AlB2-type ScB2 [P6/mmm], -1.5% uniaxial strain along [1-100], other dimensions held; DFT-PBEsol; DOS within ~0.2 eV of EF: 0.307 states/eV per atom; average Fermi velocity: 6.103 10⁵ m/s; total energy per atom referenced to zero strain: 4.101 meV per atom; uniaxial stress (+ tensile, − compressive): -8.107 GPa
BaSi2 (barium silicide) [P6/mmm]; DFT-PBEsol; DOS within ~0.2 eV of EF: 0.582 states/eV per atom; G_Hill: 30.89 GPa; Young's modulus E in the Hill approximation: 78.44 GPa; stiffness matrix element C11: 88.12 GPa; stiffness matrix element C12: 52.81 GPa; stiffness matrix element C13: 32.34 GPa
NiCu2Li intermetallic [P4/mmm]; DFT-PBEsol; DOS within ~0.2 eV of EF: 0.475 states/eV per atom; average Fermi velocity: 4.940 10⁵ m/s
CuSnO2 (copper tin oxide) [P4mm]; r2SCAN+rVV10 (remark: doubtful); DOS within ~0.2 eV of EF: 0.243 states/eV per atom
InAlB2As4 [R3m]; DFT-PBE; DOS within ~0.2 eV of EF: 0.072 states/eV per atom
Co3NiGeSi3 [R3], +2% biaxial strain in the (0001) plane; revTPSS; DOS within ~0.2 eV of EF: 0.393 states/eV per atom
TiSe2 (titanium selenide), isolated sheet; DFT-PBE; DOS within ~0.2 eV of EF: 0.273 states/eV per atom; average in-plane Young's modulus of the sheet: 58.08 N/m
PdAgCuIn intermetallic [P3m1]; DFT-PBE; DOS within ~0.2 eV of EF: 0.370 states/eV per atom
CuO (copper oxide), isolated sheet, +2.4% uniaxial strain in its plane, at right angles to a shortest lattice vector, other dimensions held; DFT (LDA); DOS within ~0.2 eV of EF: 0.458 states/eV per atom; uniaxial membrane stress (negative in compression): 2.544 N/m
NaLiAl2Se4 (sodium lithium aluminum selenide) [P4/mmm], on the lattice of NaLiSc2Se4; DFT (LDA); DOS within ~0.2 eV of EF: 0.460 states/eV per atom
Sr2WO4 [I4/mmm], at 6 GPa; DFT-PBEsol; DOS within ~0.2 eV of EF: 0.314 states/eV per atom
BiSbTe4 [P-6m2]; SCAN; DOS within ~0.2 eV of EF: 0.676 states/eV per atom
VS2, sheet, +1.5% uniaxial strain along a shortest lattice vector, other dimensions held; DFT-PBEsol; DOS within ~0.2 eV of EF: 0.523 states/eV per atom; spin polarisation near the Fermi level: -15.98 %; largest on-site spin moment: 0.713 μ_B; total energy per atom referenced to zero strain: 1.677 meV per atom; uniaxial membrane stress (negative in compression): 1.480 N/m
HfN [P63/mmc]; DFT-PBEsol; DOS within ~0.2 eV of EF: 0.253 states/eV per atom; average Fermi velocity: 5.175 10⁵ m/s
Nb2CoAl intermetallic [F-43m]; DFT (LDA); DOS within ~0.2 eV of EF: 1.721 states/eV per atom; average Fermi velocity: 2.047 10⁵ m/s; largest on-site spin moment: 0.000 μ_B
BaLaCo2O6 (barium lanthanum cobalt oxide) [P4/mmm], no spin; DFT-PBE; DOS within ~0.2 eV of EF: 1.132 states/eV per atom